| Compound | Symmetry | Case | Functional | Result |
|---|---|---|---|---|
| tetragonal barium manganese iron arsenide (BaMnFeAs$_2$) | I-4m2, tetragonal | (100) face, film thickness 7.9 Å | r2SCAN meta-GGA | mean nearest-neighbour (NN) spacing 2.597 Å; slab thickness between the outermost nuclei 6.794 Å; minimum atomic pair distance r$_{min}$ 2.341 Å |
| tetragonal intermetallic La$_2$ScZn | P4mm, tetragonal | (110) face, film thickness 10.0 Å | r2SCAN meta-GGA | mean nearest-neighbour (NN) spacing 3.016 Å; slab thickness between the outermost nuclei 7.916 Å; minimum atomic pair distance r$_{min}$ 2.737 Å |
| Ir8Ni | I4/mmm | (100) surface, 8.1 Å film | r2SCAN meta-GGA | mean nearest-neighbour (NN) spacing 2.581 Å; slab thickness between the outermost nuclei 6.582 Å; minimum atomic pair distance r$_{min}$ 2.553 Å |
| monoclinic Cu$_2$CdSiSe$_3$Te | Cm, monoclinic | (010) face, film thickness 4.1 Å | HSE06 hybrid DFT | mean nearest-neighbour (NN) spacing 2.385 Å; slab thickness between the outermost nuclei 3.769 Å; minimum atomic pair distance r$_{min}$ 2.299 Å |
| MgHgZnTe3 | Cm | (010) surface, 4.5 Å film | HSE06 hybrid DFT | mean nearest-neighbour (NN) spacing 2.642 Å; slab thickness between the outermost nuclei 2.764 Å; minimum atomic pair distance r$_{min}$ 2.573 Å |
| tetragonal intermetallic La$_5$Au | P4/mmm, tetragonal | (110) face, film thickness 7.9 Å | r2SCAN meta-GGA | mean nearest-neighbour (NN) spacing 3.284 Å; slab thickness between the outermost nuclei 5.273 Å; minimum atomic pair distance r$_{min}$ 3.152 Å |
| rhombohedral beryllium cadmium zinc sulfide (BeCd$_2$ZnS$_4$) | R3m, rhombohedral | (11-20) face, film thickness 3.8 Å | HSE06 hybrid DFT | mean nearest-neighbour (NN) spacing 2.244 Å; slab thickness between the outermost nuclei 2.657 Å; minimum atomic pair distance r$_{min}$ 2.007 Å |
| intermetallic La$_5$ScZn$_4$ | - | film with its surfaces parallel to the (110) planes, ≈8 Å thick, Zn → Hg substitution at the outermost Zn sites | DFT (PBEsol) | mean nearest-neighbour (NN) spacing 3.154 Å; thickness t measured between outermost atomic centres 5.522 Å |
| tetragonal hafnium titanium vanadium nitride (HfTi$_2$V$_2$N$_5$) | I4/mmm, tetragonal | (110) face, film thickness 6.3 Å | r2SCAN meta-GGA | mean nearest-neighbour (NN) spacing 2.017 Å; slab thickness between the outermost nuclei 4.516 Å; minimum atomic pair distance r$_{min}$ 1.894 Å |
| tetragonal yttrium nickel arsenide (YNi$_4$As$_2$) | P4$_2$/mnm, tetragonal | (001) face, film thickness 9.3 Å | r2SCAN meta-GGA | mean nearest-neighbour (NN) spacing 2.404 Å; slab thickness between the outermost nuclei 7.716 Å; minimum atomic pair distance r$_{min}$ 2.270 Å |
| Ba2HgAsBi | Cmc21 | (100) surface, 9.6 Å film | DFT (PBEsol) | mean nearest-neighbour (NN) spacing 2.933 Å; slab thickness between the outermost nuclei 7.417 Å; minimum atomic pair distance r$_{min}$ 2.627 Å |
| orthorhombic P$_4$N$_6$O | Pnnm, orthorhombic | (010) face, film thickness 10.3 Å | HSE06 hybrid DFT | mean nearest-neighbour (NN) spacing 1.559 Å; slab thickness between the outermost nuclei 8.839 Å; minimum atomic pair distance r$_{min}$ 1.512 Å |
| trigonal intermetallic Zr$_2$Ni$_4$ZnAl | P-3m1, trigonal | (11-20) face, film thickness 10.1 Å | r2SCAN meta-GGA | mean nearest-neighbour (NN) spacing 2.468 Å; slab thickness between the outermost nuclei 8.210 Å; minimum atomic pair distance r$_{min}$ 2.402 Å |
| intermetallic Rh$_2$Co | - | film with its surfaces parallel to the (0001) planes, ~13 Å thick ({111} of the parent cubic lattice), outermost Rh replaced by Ir | DFT (PBEsol) | mean nearest-neighbour (NN) spacing 2.543 Å; thickness t measured between outermost atomic centres 10.43 Å; distance from a substituent to the closest unsubstituted atom of the slab 2.673 Å |
| IrAl3 | P42/mnm | (100) surface, 16.3 Å film | r2SCAN meta-GGA | mean nearest-neighbour (NN) spacing 2.439 Å; slab thickness between the outermost nuclei 14.82 Å; minimum atomic pair distance r$_{min}$ 2.362 Å |
| tetragonal intermetallic Mg$_2$La$_3$In | P4/mmm, tetragonal | (110) face, film thickness 11.0 Å | r2SCAN meta-GGA | mean nearest-neighbour (NN) spacing 3.345 Å; slab thickness between the outermost nuclei 8.357 Å; minimum atomic pair distance r$_{min}$ 3.305 Å |